| compound | symmetry | case | functional | remark | result |
|---|---|---|---|---|---|
| HfF4 + Zn(C2H5)2 → Hf(C2H5)F3 + Zn(C2H5)F (gas-phase ligand exchange) | - | - | collision-limit rate theory on r2SCAN-D4//ωB97X-D3(BJ) | not checked against measurements; no saddle was found, and the real rate may be far lower | upper-bound log₁₀[k∞(100 °C)/(cm³ molec⁻¹ s⁻¹)] -22.5; upper-bound log₁₀[k∞(200 °C)/(cm³ molec⁻¹ s⁻¹)] -19.5; upper-bound log₁₀[k∞(300 °C)/(cm³ molec⁻¹ s⁻¹)] -17.6; upper-bound log₁₀[k∞(400 °C)/(cm³ molec⁻¹ s⁻¹)] -16.2 |
| thermal ALD of Rh on Rh(111) from Rh(MeCp)(chd), then HCHO | - | doses: 10 Pa for 2 s then 100 Pa for 10 s, with 5 s purges, chd: 1,3-cyclohexadiene | a mean-field microkinetic model on rev-vdW-DF2 (worse than guessing on published processes) | this model missed its lab check; the model has no sink for the precursor's carbon, so any that stays limits growth; no growth of Rh, with solid C favoured; that may be false, as this functional puts deposition too far uphill; not yet steady | net growth per cycle (GPC) of Rh at 100 °C 0.0052 atoms/nm² |
| bare Ru(0001) slab | - | reaction HfCl4 → HfCl4* (between the inhibitors) at a full inhibitor layer of ethanol (bound by EtOH → C2H5O* + ½ H2; 5.7 per nm²), 1.57 nm² periodic slab model | r2SCAN+rVV10 | not checked against measurements; the inhibitors move aside, over an unknown barrier | E(adsorbed products) − E(separated reactants) -2.19 eV |
| Al3Sc | - | (2 2 3) facet, L12 structure, unreconstructed, vicinal to (111), second lowest-energy edge termination in PBEsol at midway chemical potentials, whose least coordinated atom is Al with 7 neighbours, with 0.33 fewer Sc atoms per period than the crystal and its terraces would have | r2SCAN+rVV10 on rescaled PBEsol geometries | not checked against measurements | work function Φ 4.25 eV |
| hafnon (HfSiO4) | - | defect pair of an interstitial H atom and an interstitial H atom (H_{i}–H_{i}), charge 0, atom: Hf with 8 O at 2.12 to 2.26 Å and 2 H at 2.22 Å, 2.2 Å from the defect | r2SCAN ΔSCF | such values missed their lab check, which had only other elements; the frozen core may make Hf's shifts 10 to 20% too large | Hf 4f core-level binding energy shift from the defect-free crystal 0.17 eV; initial-state contribution to the Hf 4f core-level shift relative to the perfect crystal 0.21 eV; final-state term of the Hf 4f CLS (referenced to the defect-free bulk) -0.04 eV |
| a-InGaZnO4 (cooling rate 3 K/ps) | - | O atom (bonded to 2 Ga and 2 Zn at 1.87 to 2.13 Å), defect-free, melt-quenched sample 2 | HSE06 on r2SCAN geometries | such values missed their lab check; a learned potential made the glass | ¹⁷O QCC (C_Q) -3.11 MHz |
| single Mo adatom at a close-packed step of Ir(100) | - | - | PBEsol | the same calculation in r2SCAN+rVV10 missed its lab check on metal adatoms | adatom adsorption energy at the lower step edge, referenced to the isolated atom (negative if bound) -7.485 eV |
| amorphous SiO2 with 4.1 OH per nm² | - | reaction [C2H3O2]* + Mo(PhEt)2 → [C2H3O2]Mo(PhEt)* + PhEt (Mo(PhEt)2 = bis(ethylbenzene)molybdenum) at a full inhibitor layer of acetic acid (bound by AcOH + OH* → C2H3O2* + H2O; 3.4 per nm²), 1.45 nm² cell, gas at 10 Pa | transition-state theory on rev-vdW-DF2//r2SCAN+rVV10 | not checked against measurements; from a constrained structure, not a true saddle; one patch of a glass that a learned potential made; the separated products may be too high; the slab has a lower form; with estimated vibrations | common logarithm of the net per-site reaction rate in s⁻¹ at 150 °C, competition from other reactions ignored -20.6; common logarithm of the net per-site reaction rate in s⁻¹ at 250 °C, competition from other reactions ignored -17.0; common logarithm of the net per-site reaction rate in s⁻¹ at 350 °C, competition from other reactions ignored -14.6 |
| wurtzite GaN with Zn on 16.7% of the cation sites and Zr on 16.7% of the cation sites | - | stress-free, one quasi-random Ga32Zn8Zr8N48 cell | LDA | the same calculation in r2SCAN+rVV10 missed its lab check | high-frequency dielectric constant perpendicular to the c axis 6.58; ε∞,∥ 6.76 |
| amorphous In-Ga-O with In:Ga = 3:1 | - | Ga atom (bonded to 4 O; 3.54 Å from the defect) at an O vacancy (charge 0; the missing O was bonded to 3 In and 1 Ga; nearest metals In at 1.9 Å, In at 2.2 Å, In at 2.5 Å, Ga at 3.1 Å and Ga at 3.5 Å) | r²SCAN | such values missed their lab check; a learned potential made the glass; it may ionize in a larger cell; includes a lasting rearrangement of the glass | C_Q(⁷¹Ga) 17.0 MHz; electric-field-gradient (EFG) asymmetry η 0.44 |
| AlN | P63mc | B4 structure, fully relaxed (pure) shear in the (0001)[2-1-10] system | r²SCAN | - | deformation energy (21% strain in shear) 156.0 meV atom⁻¹; deformation energy (24.5% strain in shear) 202.8 meV atom⁻¹; deformation energy (26.1% strain in shear) 225.1 meV atom⁻¹; deformation energy (28% strain in shear) 251.1 meV atom⁻¹; deformation energy (31.5% strain in shear) 298.2 meV atom⁻¹ |
| Ga2O3 with an amorphous structure | - | Ga atom (neighbours O at 1.89, 1.91, 1.97 and 2.07 Å; H at 1.60 Å; nearest metal Ga at 2.93 Å; 1.6 Å from the defect) at an O vacancy holding two H (charge 0; as two H on metals; the missing O was bonded to 3 Ga; nearest metals Ga at 1.7 Å, Ga at 1.9 Å, Ga at 2.1 Å, Ga at 2.9 Å and Ga at 3.2 Å) | r2SCAN ΔSCF | not checked against measurements; a learned potential made the glass | Ga 2p core-level binding energy shift relative to the Ga average in the defect-free film 0.16 eV |
| gas-phase reaction NbF4(OEt) → NbF4 + OEt | - | - | ωB97M(2)//PBE0-D3(BJ) | not checked against measurements | bond-breaking enthalpy at 298 K 389.0 kJ mol⁻¹ |
| polar orthorhombic (Pca21) HfO2 with Ti on 6.25% of the cation sites | - | (001) film at -2% biaxial strain, one quasi-random Hf30Ti2O64 cell, uniform polarization reversal with oxygen crossing the cation planes, through Pbcm | r2SCAN+rVV10 | this method missed its lab check; real films switch at far lower fields | forward intrinsic coercive field (maximum-slope estimate from the switching path) 19.1 MV/cm; intrinsic coercive field from the maximum slope of the switching path, backward 19.0 MV/cm |
| germanium dangling bond with two Ge neighbors and one O neighbor, near the interface between Ge(001) and GeO2 | - | 0.9 Å into the Ge from interface 1, total charge 0, reaction: Ge-H + H′2 → Ge-H′ + HH′ | HSE06 + transition-state theory with a kT/h prefactor | one path at one site in one model; an end point may not be fully relaxed; more than one step, with one saddle converged; not checked against measurements | log10 of the ZPE-corrected forward rate constant in s⁻¹ at 125 °C -18.7; log10 of the ZPE-corrected forward rate constant in s⁻¹ at 400 °C -5.6; log10 k_−1 (k_−1 in s⁻¹, reverse step, ZPE-corrected) at 125 °C -21.3; log10 k_−1 (k_−1 in s⁻¹, reverse step, ZPE-corrected) at 400 °C -7.1 |
| wurtzite ZnO | P63mc | Rh on Zn's site, net spin 1 μB at charge +2 and 2 μB at charge +1 | DD-r2SCAN | from an extrapolated curve; such barriers missed their lab check, and real ones can be far lower | classical electron trapping barrier from configuration-coordinate potential energy curves, defect charge +2 before capture 0.34 eV; classical h⁺ capture barrier (CCD curve crossing, q_initial = +1) 0.00 eV |